## Ba2ZnF6 [I4/mmm], -1% isotropic strain within the (110) plane
AM05 results
volume: 14.7 Å³ per atom

## YSO [Cm]
MACE-MPA-0 (machine-learned potential) results
volume: 18.5 Å³ per atom

## Nb3Co4Al [P4/mmm]
MACE-MPA-0 (machine-learned potential) results
volume: 13.7 Å³ per atom

## Ga3BN3P [Cm], under 9 GPa pressure
r²SCAN results
volume: 11.3 Å³ per atom

## NiSbSn [R-3m], -0.5% biaxial strain in the (0001) plane
r²SCAN results
volume: 20.8 Å³ per atom

## Ta4WCr3N4 [Amm2]
GGA-PBEsol results
volume: 11.2 Å³ per atom

## InGaSb2 [R-3m]
r²SCAN results
volume: 25.9 Å³ per atom

## MgCdHg2Te4 [P3m1]
GGA-PBEsol results
volume: 34.2 Å³ per atom